Computed values

Q: What does r2SCAN give for BaSn2O3 (C2)?
A: The 2p orbital population per O atom (occupied states) is 5.1 and the centroid of the occupied O 2p PDOS (E_VBM = 0) is -3.00 eV.

Task: estimate the r²SCAN+rVV10 result for Bi4 Pd3 Rh1 Sr2 (P-4m2, #115).
Answer: Bader partial charge averaged over Sr sites 1.44 e, Bader partial charge averaged over Rh sites -0.67 e, Bader partial charge averaged over Pd sites -0.69 e and Bader partial charge averaged over Bi sites -0.03 e

Task: estimate the r2SCAN result for O24 P6 Sn4 Sr1 (R-3, #148).
Answer: volume per atom 13.4 Å^3/atom

Task: estimate the r²SCAN+rVV10 result for C8H20Br2CoO6 (P-1, #2).
Answer: valence band edge splitting ΔEv between spin channels 0.49 eV and spin splitting between the conduction band edges 2.65 eV